surface reaction N$_2$H$_4$(ads) + F(ads) → NH$_2$NH(ads) + HF(ads) on Ir(111) | optB88-vdW//rev-vdW-DF2 (remark: not checked against measurements) | ΔE$_r$ (each adsorbed species calculated separately): -0.20 eV
amorphous InGaZnO4 of low density (5.53 g/cm³), O atom (bonded to 2 In and 2 Zn; 3.34 Å from the defect) at an O vacancy holding one H (charge +1; as H on metal; the missing O was bonded to 3 Ga and 1 Zn; nearest metals Ga at 2.1 Å, Zn at 2.2 Å, Ga at 2.4 Å, Ga at 2.5 Å and Ga at 3.1 Å) | r2SCAN (remark: such values missed their lab check; a learned potential made the glass; the structure isn't a minimum in HSE06) | ¹⁷O quadrupolar coupling constant C_Q: 2.45 MHz | asymmetry parameter η of the electric field gradient tensor: 0.13
Si(001) with an overlayer of Si$_4$O$_5$N$_2$, Si dangling bond (backed by three Si, a model of the Pb1 centre) with added OH (charge 0; 0.1 Å into the amorphous Si4O5N2 from the interface; nearest its centre are O at 0.5 Å, H at 1.0 Å and Si at 1.3 Å) in a stack | PBEsol on HSE06 geometries (remark: atoms' shifts narrowly missed their lab check; one small model of the interface) | initial-state Si 2p BE with the defect minus that without it, for one atom 4.6 Å from the defect center: 0.02 eV
C at the Ir(111)/TiN(111) coincidence interface with Ti-terminated TiN, one solute atom per 1.02 nm², matched at 16:13 surface cells, rotated by 13.9°, TiN strained by 0.8% and 0.8% | r2SCAN (remark: not checked against measurements; an idealized interface, with no sites tried inside the TiN) | min E$_{seg}$ vs. interstitial solute in bulk Ir (E$_{seg}$ < 0: segregation favored): -2.23 eV
non-crystalline In-Zn oxide of metal composition In:Zn = 1:1, In atom (bonded to 5 O and 1 H; to 6 O without the defect; 2.14 Å from the defect) at an O vacancy holding one H (charge +1; as H on metal; the missing O was bonded to 3 In and 1 Zn; nearest metals Zn at 2.0 Å, In at 2.2 Å, In at 2.2 Å, In at 2.7 Å and Zn at 3.3 Å) | HSE06 on r²SCAN geometries (remark: such values missed their lab check, which had only other elements; a learned potential made the glass) | C_Q(¹¹⁵In): -102 MHz
bare TiN(100), ordered monolayer of the thiol C18H38S (R-SH → RS* + ½ H2, R = octadecyl), 4.48 molecules per nm², 2 per cell | r²SCAN+rVV10 on rev-vdW-DF2 geometries (remark: this kind of calculation missed its lab check; such changes were mostly too negative) | work function shift ΔΦ on coating: 1.08 eV
SiFN(CH$_3$)$_2$* -> SiN(CH$_3$)$_2$* + F* on PtSi(011) with Si termination, in the b < a < c setting | RPBE//rev-vdW-DF2 | E$_{TS}$ − E$_{IS}$, with the adsorbed reactant as initial state: 0.87 eV
Ni$_3$Sb (space group No. 59), averaged over orientations, single crystal with fully diffuse surfaces, with the a axis shorter than b | r²SCAN + a Boltzmann size-effect model (remark: not checked against measurements; its bulk resistivity comes from a calculation that missed its lab check) | square-wire resistivity at 295 K and 5 nm linewidth: 29.9 uOhm cm | square-wire resistivity at 295 K and 10 nm linewidth: 20.6 uOhm cm | square-wire resistivity at 295 K and 20 nm linewidth: 16.0 uOhm cm | square-wire resistivity at 295 K and 50 nm linewidth: 13.4 uOhm cm
the gas-phase oxidative addition CuCl + NH3 → CuH(NH2)Cl | ωB97X-D3(BJ) | atomic charge of Cu in the first reactant from Hirshfeld population analysis: 0.42 e | R_N–H (reacting bond in reactant 2): 1.01 Å | Mayer bond order (MBO) of the reactive N–H bond in the second reactant: 1.00 | charge on the nitrogen centre in the second reactant by Hirshfeld partitioning: -0.33 e
POCl3 adsorbed on bare Cu(111), coverage 1.14 per nm², intact | rev-vdW-DF2 (remark: at best metastable, as a reacted form is lower in r2SCAN+rVV10) | d$_{min}$(O_ads-Cu_surf): 2.27 Å
isolated slab with 2 metal-atom layers built from bulk ferroelectric Pca21 ZrO$_2$ in the (001) orientation, polar axis c, with 2 H2O taken up on each face and 1 × (H⁺ taken off on the positive face and H⁺ added on the negative face) per 27 Å² cell | LDA on r²SCAN+rVV10 geometries (remark: not checked against measurements) | surface energy γ (mean of both faces, relative to the crystal and free H2O at 0 K): -0.59 J/m^2 | excess energy over the bulk monoclinic (P21/c) polymorph and free H$_2$O molecules at 0 K: -449.6 meV per cation | ΔE$_{bulk}$ of the parent phase relative to the m-phase (P21/c): 40.1 meV per cation
a-HfO$_2$/a-In$_3$GaZn$_2$O$_8$ interface with a nearby oxygen vacancy, 0.7 Å into the amorphous In3GaZn2O8 from interface 2, at a site bonded to 1 Hf + 3 In, Fermi level at the VBM of amorphous In3GaZn2O8, against O2 molecules | HSE06 (remark: one site in one model; not checked against measurements) | formation energy of the defect with charge q = +1: 1.50 eV | formation energy of the defect with charge q = 0: 3.60 eV